Computed values

1. gas-phase protolysis Ti(N(CH3)2)4 + N2H4 → Ti(N(CH3)2)3(NH2NH) + HN(CH3)2: ωB97X-D3(BJ) length of the new titanium–nitrogen bond in the first reaction product 1.92 angstrom, Ti-N Mayer BO (bond formed, product 1) 1.14, Hirshfeld charge of Ti in the first product 0.48 e, length of the newly formed H–N bond in the second product 1.01 angstrom, Mayer's bond order for the new hydrogen-nitrogen bond in the second-listed product 0.98
2. gaseous Ti(NMe2)3(OtBu): PBE0-D3(BJ) r(Ti-N) between the central atom and the ligand 1.894 angstrom, r(Ti-O) between the central atom and the ligand 1.802 angstrom, IAO charge on the central Ti 1.35 e, Bader charge of the central Ti atom 2.16 e
3. second transition state in the aqueous cleavage of the Ti-N bond of Ti(OH)3-NHTi(OH)3 (a cluster model of the oxidised surface of a nitride of Ti) by H2O2 (keeping its O-O bond), 3 further explicit waters, etchant at 1 mol/L, a path on which the metal first binds the new group; at this point: H transfer: B3LYP-D4/C-PCM titanium–nitrogen separation along the bond to the leaving group 2.125 angstrom, imaginary-mode frequency ν_i (magnitude) 433 1/cm
4. gaseous Ti(NH2)⁺, triplet, cation of: amidotitanium: ωB97X-D3(BJ) R_Ti–N 1.872 angstrom
5. second transition state in the aqueous cleavage of the Ti-N bond of Ti(OOH)(OH)2-NHTi(OH)3 (a cluster model of titanium nitride in peroxide) by HF, 3 further explicit waters, etchant at 1 mol/L, a path on which the metal first binds the new group; at this point: Ti-N breaks: B3LYP-D4/C-PCM titanium–nitrogen separation along the bond to the leaving group 3.103 angstrom, imaginary-mode frequency ν_i (magnitude) 75 1/cm
6. gaseous Ti(NEtMe)(OMe)3: PBE0-D3(BJ) r(Ti-N) between the central atom and the ligand 1.882 angstrom, shortest Ti-O bond in the coordination sphere of the central atom 1.790 angstrom, d_max(Ti-O), center to ligand 1.802 angstrom, IAO charge on the central Ti 1.45 e, Bader charge of the central Ti atom 2.26 e
7. transition state of the gas-phase ligand exchange Ti(N(CH3)2)3Cp + BH3 → TiH(N(CH3)2)2Cp + BH2N(CH3)2, spin multiplicity 1, reaction step 2/2: ωB97X-D3(BJ) Ti–N distance (bond broken in the reaction) 3.23 angstrom, Ti-N MBO (bond broken on reaction) 0.06, B–H distance (bond broken in the reaction) 1.47 angstrom, B-H MBO (bond broken on reaction) 0.40, d(Ti–H) for the bond formed by the reaction 1.76 angstrom, Ti-H MBO (bond formed on reaction) 0.56
8. fourth transition state in the aqueous cleavage of the Ti-N bond of Ti(OH)3-NH2 (a cluster model of the oxidised surface of a nitride of Ti) by H2O2 (keeping its O-O bond), 3 further explicit waters, etchant at 1 mol/L, a path on which the metal first binds the new group; at this point: Ti-N breaks: B3LYP-D4/C-PCM titanium–nitrogen separation along the bond to the leaving group 3.065 angstrom, imaginary-mode frequency ν_i (magnitude) 180 1/cm
9. exchange reaction TiF₄(g) + Al(N(CH₃)₂)3(g) → Ti(N(CH₃)₂)F₃(g) + Al(N(CH₃)₂)2F(g): ωB97X-D3(BJ) length of the new titanium–nitrogen bond in the first reaction product 1.83 angstrom, Ti-N Mayer BO (bond formed, product 1) 1.12, Hirshfeld charge of Ti in the first product 0.70 e, length of the newly formed Al–F bond in the second product 1.66 angstrom, Mayer's bond order for the new aluminum-fluorine bond in the second-listed product 1.05, net charge on Al in the second product from Hirshfeld population analysis 0.64 e
10. protolytic cleavage of a ligand from TiI₄ by (CH₃)₃CNH₂ yielding Ti((CH₃)₃CNH)I3 and HI in the gas phase: ωB97X-D3(BJ) length of the new titanium–nitrogen bond in the first reaction product 1.81 angstrom, Ti-N Mayer BO (bond formed, product 1) 1.34, Hirshfeld charge of Ti in the first product 0.28 e, length of the newly formed H–I bond in the second product 1.61 angstrom, Mayer's bond order for the new hydrogen-iodine bond in the second-listed product 0.99
11. gaseous Ti(NH2)4⁻, doublet, anion of: tetraamidotitanium: ωB97X-D3(BJ) Ti–N distance (center to ligand) 2.003 angstrom, smallest ∠(N–Ti–N) 106 deg, largest N–Ti–N bond angle 117 deg
12. gaseous Ti(NHMe)4: PBE0-D3(BJ) r(Ti-N) between the central atom and the ligand 1.896 angstrom, IAO charge on the central Ti 1.37 e, Bader charge of the central Ti atom 2.15 e
13. gas-phase ligand exchange between Ti(N(CH₃)₂)4 and Si₂H₆ yielding Ti(N(CH₃)₂)3(SiH₃) and SiH₃N(CH₃)₂: ωB97X-D3(BJ) R_Ti–N (reacting bond in reactant 1) 1.90 angstrom, BO_Mayer(Ti–N) of the reacting bond in reactant 1 0.96, first reactant's Hirshfeld charge on titanium 0.51 e, interatomic distance of the second reactant's Si–Si bond involved in the reaction 2.33 angstrom, Mayer bond order (MBO) of the second reactant's reacting Si–Si bond 0.95, Hirshfeld atomic charge of Si at the reaction center in reactant 2 0.2 e
14. product complex of the gas-phase protolysis Ti(N(CH3)2)4 + N2H4 → Ti(N(CH3)2)3(NH2NH) + HN(CH3)2, singlet spin state: ωB97X-D3(BJ) Ti–N distance (bond broken in the reaction) 2.36 angstrom, Ti-N MBO (bond broken on reaction) 0.31, H–N distance (bond broken in the reaction) 2.61 angstrom, H-N MBO (bond broken on reaction) 0.00, d(Ti–N) for the bond formed by the reaction 1.96 angstrom, Ti-N MBO (bond formed on reaction) 1.04
15. gas-phase ligand exchange Ti(N(CH3)2)4 + Si2H6 → TiH(N(CH3)2)3 + CH3N(CH3)SiH2SiH3: ωB97X-D3(BJ) R_Ti–N (reacting bond in reactant 1) 1.90 angstrom, BO_Mayer(Ti–N) of the reacting bond in reactant 1 0.96, first reactant's Hirshfeld charge on titanium 0.51 e, length of the reacting Si–H bond in the second reactant 1.49 angstrom, Mayer bond order (MBO) of the reactive Si–H bond in the second reactant 0.95, Hirshfeld atomic charge of Si at the reaction center in reactant 2 0.2 e
16. gaseous Ti(NMe2)⁻, triplet, anion of: (dimethylamido)titanium: ωB97X-D3(BJ) R_Ti–N 1.993 angstrom
17. first transition state in the aqueous cleavage of the Ti-N bond of Ti(OH)3-NHTi(OH)3 (a cluster model of the oxidised surface of a nitride of Ti) by HF with H3O⁺, 3 further explicit waters, etchant at 1 mol/L, its parts already together, a path on which the metal first binds the new group; at this point: Ti-F forms: B3LYP-D4/C-PCM titanium–nitrogen separation along the bond to the leaving group 2.047 angstrom, imaginary-mode frequency ν_i (magnitude) 123 1/cm, length of the partially formed Ti-F bond 2.843 angstrom, angle between the forming bond and the leaving-group bond 74 deg
18. gaseous Ti(NEtMe)2, name: bis(ethylmethylamido)titanium: ωB97X-D3(BJ) Ti–N distance (center to ligand) 1.910 angstrom, N-Ti-N bond angle 132 deg
19. the product complex of the gas-phase ligand exchange Ti(N(CH3)2)3Cp + AlH3 → TiH(N(CH3)2)2Cp + AlH2(N(CH3)2), singlet: ωB97X-D3(BJ) Ti–N distance (bond broken in the reaction) 2.26 angstrom, Ti-N MBO (bond broken on reaction) 0.43, Al–H distance (bond broken in the reaction) 3.95 angstrom, Al-H MBO (bond broken on reaction) 0.00, d(Ti–H) for the bond formed by the reaction 1.66 angstrom, Ti-H MBO (bond formed on reaction) 0.90
20. the intermediate in the aqueous cleavage of the Ti-N bond of Ti(OOH)(OH)2-NHTi(OH)3 (a cluster model of titanium nitride in peroxide) by HF, 3 further explicit waters, etchant at 1 mol/L, a path on which the metal first binds the new group; at this point: with the bond whole and a new group other than water on the metal: B3LYP-D4/C-PCM titanium–nitrogen separation along the bond to the leaving group 2.156 angstrom, Ti–F bond distance (new bond) 1.846 angstrom, angle subtended at the central atom by the added group and the leaving group 159 deg
21. second intermediate in the aqueous cleavage of the Ti-N bond of Ti(OH)3-NH2 (a cluster model of the oxidised surface of a nitride of Ti) by H3PO4, 3 further explicit waters, etchant at 1 mol/L, a path on which the metal first binds the new group; at this point: with the bond whole and a new group other than water on the metal: B3LYP-D4/C-PCM titanium–nitrogen separation along the bond to the leaving group 2.163 angstrom
22. intermediate in the aqueous cleavage of the Ti-N bond of Ti(OH)3-NHTi(OH)3 (a cluster model of the oxidised surface of a nitride of Ti) by HF with H3O⁺, 3 further explicit waters, etchant at 1 mol/L, its parts already together, a path on which the metal first binds the new group; at this point: with the bond whole and a new group other than water on the metal: B3LYP-D4/C-PCM titanium–nitrogen separation along the bond to the leaving group 2.049 angstrom, Ti–F bond distance (new bond) 1.839 angstrom, angle subtended at the central atom by the added group and the leaving group 89 deg
23. gaseous Ti(NMe2)4, name: tetrakis(dimethylamido)titanium (TDMAT): ωB97X-D3(BJ) Ti–N distance (center to ligand) 1.897 angstrom, smallest ∠(N–Ti–N) 109 deg, largest N–Ti–N bond angle 110 deg
24. gaseous Ti(N(CH3)2)4: PBE0-D3(BJ) d(Ti-N), central atom to ligand 1.903 angstrom, intrinsic atomic orbital (IAO) charge on the central Ti 1.33 e, Bader charge on the central Ti 2.12 e